Computed values

PBE predicts that Lu₆Cr₆Mn₁₇ in No. 225 has a maximum local spin moment of 2.110 Bohr magnetons.